| compound | system | functional | remark | result |
|---|---|---|---|---|
| Ti(CH3)Cl3···CH3CH(CH3)OH reactant complex on the gas-phase protonolysis pathway to Ti(CH3CH(CH3)O)(CH3)Cl2 + HCl | singlet | PW6B95-D3(BJ)//ωB97X-D3(BJ) | not checked against measurements | enthalpy relative to the separated reactants at 298 K -50.7 kJ mol⁻¹ |
| gaseous SiHEt | name: ethylhydridosilicon | G0W0@ωB97X-D3(BJ)//ωB97X-D3(BJ) | not checked against measurements | binding energy of occupied level 7 counted down from the HOMO, degenerate levels counted once 20.7 eV; binding energy of occupied level 8 counted down from the HOMO, degenerate levels counted once 24.9 eV |